{"compound": "Fe2AlB2", "space_group": "Pbam", "method": "r2SCAN meta-GGA", "formation enthalpy [eV/atom]": -0.32}
{"compound": "Au2Al3Bi", "space_group": "P-3m1", "method": "r2SCAN meta-GGA", "formation enthalpy [eV/atom]": -0.36}
{"compound": "Ni4Cd2Ga3", "space_group": "I4/mmm", "method": "r2SCAN meta-GGA", "formation enthalpy [eV/atom]": -0.25}
{"compound": "CaYO2", "space_group": "P4/mmm", "method": "r2SCAN meta-GGA", "formation enthalpy [eV/atom]": -3.11}
{"compound": "BaLaScIrSiO3", "space_group": "P4/nmm", "method": "r2SCAN meta-GGA", "formation enthalpy [eV/atom]": -2.72}
{"compound": "MgZnAs2", "space_group": "Pca21", "method": "r2SCAN meta-GGA", "formation enthalpy [eV/atom]": -0.39}
{"compound": "KBaMn3As3", "space_group": "P4/nmm", "method": "r2SCAN+rVV10", "formation enthalpy [eV/atom]": -0.88}
{"compound": "Hf3Os2AgBi", "space_group": "P4/nmm", "method": "r2SCAN meta-GGA", "formation enthalpy [eV/atom]": -0.47}
{"compound": "Ru16Si16H", "space_group": "I4/mmm", "system": "no spin", "method": "r2SCAN meta-GGA", "formation enthalpy [eV/atom]": -0.56}
{"compound": "Y3AuO6", "space_group": "Cmmm", "method": "DFT (PBEsol)", "formation enthalpy [eV/atom]": -2.81}
{"compound": "Cs8Zr3Ti11GeTaAsO35", "space_group": "P1", "method": "r2SCAN meta-GGA", "formation enthalpy [eV/atom]": -2.99}
{"compound": "Rb2TeO2F4", "space_group": "I4/mmm", "method": "r2SCAN+rVV10", "formation enthalpy [eV/atom]": -2.28}
{"compound": "ordered LaW0.5Mo0.5N3", "space_group": "Pc", "method": "r2SCAN meta-GGA", "formation enthalpy [eV/atom]": -1.13}
{"compound": "TaW4C5", "space_group": "P63/mmc", "method": "r2SCAN meta-GGA", "formation enthalpy [eV/atom]": -0.18}
{"compound": "KCdP", "space_group": "P63/mmc", "method": "r2SCAN meta-GGA", "formation enthalpy [eV/atom]": -0.48}
{"compound": "Cu2WO4", "space_group": "I41/amd", "method": "r2SCAN+U", "formation enthalpy [eV/atom]": -1.31}